DFT results

Formula  Symmetry  Functional  Result
FrZnAmTe3  Cmcm  r2SCAN+rVV10  states at the Fermi level per eV per atom of its element (Zn 3d) 0.006; states at the Fermi level per eV per atom of its element (Am 6d) 0.070; states at the Fermi level per eV per atom of its element (Am 5f) 1.50; states at the Fermi level per eV per atom of its element (Te 5s) 0.003; states at the Fermi level per eV per atom of its element (Te 5p) 0.27
Cu3Au-type ScPt₃  -  r²SCAN  states at the Fermi level per eV per atom of its element (Sc 3d) 0.20; states at the Fermi level per eV per atom of its element (Pt 5d) 0.80
La₂Ni₄CuP₃  P4̄m2  r²SCAN  states at the Fermi level per eV per atom of its element (La 5d) 0.45; states at the Fermi level per eV per atom of its element (La 4f) 0.076; states at the Fermi level per eV per atom of its element (Ni 3d) 0.58; states at the Fermi level per eV per atom of its element (Cu 3d) 0.10; states at the Fermi level per eV per atom of its element (P 3p) 0.30
PtAsP  P2₁/c  r²SCAN  states at the Fermi level per eV per atom of its element (Pt 5d) 0.029; states at the Fermi level per eV per atom of its element (As 4s) 0.008; states at the Fermi level per eV per atom of its element (As 4p) 0.030; states at the Fermi level per eV per atom of its element (P 3p) 0.030